When Sn<sub>2</sub>TeS<sub>2</sub> [C2/m, No. 12] is calculated with optPBE-vdW (remark: doubtful: the cell and its end members may not have kept one structure), the mixing energy relative to Sn<sub>2</sub>Te<sub>3</sub> and Sn<sub>2</sub>S<sub>3</sub> in the P-3m1 structure is 7.274 meV atom⁻¹.